Calculated properties

We ran r²SCAN+D3(BJ) on trigonal HfSeTe (P-3m1) and found that its formation energy is -1.27 eV per atom.